{"compound": "wurtzite AlN", "space_group": "P63mc", "system": "Ca on Al's site next to Mg on Al's site, charge 0, spin 1, about Cs symmetry, nucleus: Al with 4 N at 1.83 to 1.92 Å, 1.92 Å from the atom with the most spin, mean of 2 alike", "method": "DD-PBE0 on HSE06 geometries", "remark": "the ground state is unsure", "quadrupole coupling eQVzz/h of ²⁷Al [MHz]": 7.79, "net spin on the atom (in its Voronoi cell) [electrons]": -0.005}